Simulation summary

Calculations on MgZnGeS4 [I-4] (on the lattice of CdZnGeS4) with HSE yield a calculated bandgap of 3.50 eV.

Calculations on MgZnIn4O8 [F-43m, #216] with r²SCANh+SOC yield a calculated bandgap of 3.05 eV.

Calculations on vacancy-ordered double perovskite Rb2PtCl6 [Fm-3m] with HSE06@PBE yield a calculated bandgap of 3.25 eV.

Calculations on RbCaH2F [P4/mmm, #123] (uniaxial strain ∥ [100]: +0.8%) with HSE yield a calculated bandgap of 4.25 eV.

With HISS+SOC, we obtain for CsAgCdO2 [C2/m] a calculated bandgap of 1.80 eV.

With M06-SX, we obtain for BeZnPb2N4 [I-4, #82] a calculated bandgap of 0.65 eV.

With HISS, we obtain for MgAl2O4 [Cmcm, #63] (uniaxial strain ∥ [100]: +0.75%) a calculated bandgap of 8.43 eV.

Calculations on Zn2GaAl3O8 [R-3m, #166] (ε_biax = +2.4% in the (0001) plane, all other strains zero) with r²SCAN+D4 yield a calculated bandgap of 3.98 eV.

Calculations on AuBiOTe [Cmme, #67] (4.5 GPa) with r²SCAN yield a calculated bandgap of 0.28 eV.

Calculations on Ba2FeAg [R3m] (on the lattice of Ba2FeLi) with r²SCAN yield a calculated bandgap of 0.00 eV.

When unstrained ZrS2 (C6, P-3m1) is measured, the band gap is 1.68 eV (indirect). With GW (G₀W₀@r²SCAN), we obtain for ZrS2 [R-3m, #166] (-0.5% (0001) biaxial strain) a calculated bandgap of 1.87 eV.

With DD-r²SCANH, we obtain for MgCd2AsClI2 [Pm, #6] a calculated bandgap of 2.57 eV.